DFT results

Calculations on ZrPtAu [P-4m2] with r²SCAN yield a ρ of 14.83 g cm⁻³, a ΔE vs. competing phases of 20 meV per atom, a cohesive energy (E_coh) of 5.89 eV atom⁻¹ and a D(EF) of 0.31 per eV per atom.

Calculations on KPdTe [P4/nmm] with r2SCAN+rVV10 yield a ρ of 5.47 g cm⁻³, a ΔE vs. competing phases of 147 meV per atom, a cohesive energy (E_coh) of 3.26 eV atom⁻¹ and a D(EF) of 0.80 per eV per atom.

Calculations on Ni2MoO6 [Pbcn] with r2SCAN+U yield a ρ of 5.39 g cm⁻³ and a ΔE vs. competing phases of 136 meV per atom.

Calculations on iron ludwigite (Fe3O2(BO3)) [Pbam] with r2SCAN+U yield a ρ of 4.76 g cm⁻³ and a ΔE vs. competing phases of -23 meV per atom. When it is measured, the density is 4.7 g/cm³ (paigeite).

Calculations on TaIrCuGa [F-43m] with r²SCAN yield a ρ of 14.43 g cm⁻³ and a cohesive energy (E_coh) of 5.84 eV atom⁻¹.

Calculations on Hg2Mo3I8 [P-1] with vdW-DF3-opt2 yield a ρ of 6.43 g cm⁻³ and a ΔE vs. competing phases of 15 meV per atom.

With r²SCAN, we obtain for ZrInB [P-3m1] a ρ of 7.13 g cm⁻³, a ΔE vs. competing phases of 114 meV per atom, a cohesive energy (E_coh) of 5.38 eV atom⁻¹ and a D(EF) of 0.63 per eV per atom.

With r²SCAN, we obtain for MnHf29N40 [Cm] a ρ of 10.54 g cm⁻³, a ΔE vs. competing phases of 15 meV per atom and a cohesive energy (E_coh) of 7.23 eV atom⁻¹.

With r2SCAN+rVV10, we obtain for Cs2Sc6Te9 [P-62m] a ρ of 4.94 g cm⁻³, a ΔE vs. competing phases of 14 meV per atom, a cohesive energy (E_coh) of 4.36 eV atom⁻¹ and a D(EF) of 0.40 per eV per atom.

Calculations on Na5Ir4O12 [P-1] with r²SCAN yield a ρ of 7.04 g cm⁻³, a ΔE vs. competing phases of 43 meV per atom and a cohesive energy (E_coh) of 4.45 eV atom⁻¹.

Calculations on Ni2IrPt5Si8 [Cm] (nonmagnetic calculation) with r²SCAN yield a ρ of 11.03 g cm⁻³ and a D(EF) of 0.204 per eV per atom.

Calculations on WO3 [P-3] with r²SCAN yield a ρ of 4.48 g cm⁻³, a ΔE vs. competing phases of 82 meV per atom and a cohesive energy (E_coh) of 6.35 eV atom⁻¹. As measured, WO3 (P21/c) has a density of 7.16 g/cm³ and a cohesive energy of 2439.8 kJ/mol (atomisation enthalpy at 298 K).

With r2SCAN+rVV10, we obtain for Rh5InAs2 [Pbam] a ρ of 10.46 g cm⁻³, a ΔE vs. competing phases of 252 meV per atom, a cohesive energy (E_coh) of 5.01 eV atom⁻¹ and a D(EF) of 0.85 per eV per atom.

Calculations on Ag2HgGeSe2S2 [P2_1] (nonmagnetic calculation) with r²SCAN yield a ρ of 5.95 g cm⁻³ and a cohesive energy (E_coh) of 2.89 eV atom⁻¹.

Calculations on LuIrAl4GeSi [R3m] with r²SCAN yield a ρ of 6.41 g cm⁻³, a cohesive energy (E_coh) of 4.91 eV atom⁻¹ and a D(EF) of 0.26 per eV per atom.

With r²SCAN, we obtain for PdAg3 [Pmm2] a ρ of 10.74 g cm⁻³, a ΔE vs. competing phases of 22 meV per atom, a cohesive energy (E_coh) of 3.23 eV atom⁻¹ and a D(EF) of 0.27 per eV per atom.

Calculations on Na3Dy4Cu24PdO32 [Imm2] with r2SCAN+U yield a ρ of 6.90 g cm⁻³, a ΔE vs. competing phases of 57 meV per atom and a D(EF) of 0.14 per eV per atom.

Calculations on Zr2TaN4 [C2/m] with r²SCAN yield a ρ of 7.87 g cm⁻³, a cohesive energy (E_coh) of 7.12 eV atom⁻¹ and a D(EF) of 0.152 per eV per atom.

With r2SCAN+U, we obtain for Mn2ScTaO6 [P1] a ρ of 5.90 g cm⁻³ and a ΔE vs. competing phases of 12 meV per atom.

With PBEsol, we obtain for Ca2(C2)(CN2) [C2/m] a ρ of 2.28 g cm⁻³ and a ΔE vs. competing phases of 119 meV per atom.

With r2SCAN+rVV10, we obtain for MgAs2O6 [P-31m] a ρ of 5.06 g cm⁻³, a ΔE vs. competing phases of -70 meV per atom and a cohesive energy (E_coh) of 4.62 eV atom⁻¹.

Calculations on InBO3 [P-62c] with r²SCAN yield a ρ of 5.33 g cm⁻³, a ΔE vs. competing phases of 125 meV per atom and a cohesive energy (E_coh) of 5.58 eV atom⁻¹.

With r2SCAN+rVV10, we obtain for MgHg30Be8TcSe40 [P1] a ρ of 7.52 g cm⁻³, a ΔE vs. competing phases of 66 meV per atom, a cohesive energy (E_coh) of 2.49 eV atom⁻¹ and a D(EF) of 0.01 per eV per atom.

Calculations on NbTeSe [P2_1/m] with rev-vdW-DF2 yield a ρ of 6.92 g cm⁻³, a ΔE vs. competing phases of 30 meV per atom and a D(EF) of 0.59 per eV per atom.

Calculations on KTlSO4 [Pnma] with PBEsol yield a ρ of 4.99 g cm⁻³ and a ΔE vs. competing phases of -5 meV per atom.

Calculations on MgZn3O4 [Pmn21] with r2SCAN+rVV10 yield a ρ of 5.04 g cm⁻³, a ΔE vs. competing phases of 30 meV per atom and a cohesive energy (E_coh) of 4.26 eV atom⁻¹.

With r2SCAN+rVV10, we obtain for NaPt3In5Ga [P-3m1] a ρ of 9.17 g cm⁻³, a ΔE vs. competing phases of 58 meV per atom, a cohesive energy (E_coh) of 4.07 eV atom⁻¹ and a D(EF) of 0.42 per eV per atom.

With r²SCAN, we obtain for B4As3P [I-42m] a ρ of 4.72 g cm⁻³, a ΔE vs. competing phases of 26 meV per atom and a cohesive energy (E_coh) of 4.79 eV atom⁻¹.

With HSE06, we obtain for La5Nd3O12 [P3m1] a ρ of 6.85 g cm⁻³ and a ΔE vs. competing phases of 24 meV per atom.

With r²SCAN, we obtain for Li2AlB4 [R-3m] a ρ of 1.92 g cm⁻³, a cohesive energy (E_coh) of 4.69 eV atom⁻¹ and a D(EF) of 0.174 per eV per atom.

With r²SCAN, we obtain for RePt8 [I4/mmm] a ρ of 21.21 g cm⁻³, a cohesive energy (E_coh) of 5.94 eV atom⁻¹ and a D(EF) of 1.133 per eV per atom.

With r²SCAN, we obtain for Re5RuN2 [P2/m] a ρ of 18.18 g cm⁻³, a ΔE vs. competing phases of 18 meV per atom, a cohesive energy (E_coh) of 6.78 eV atom⁻¹ and a D(EF) of 0.34 per eV per atom.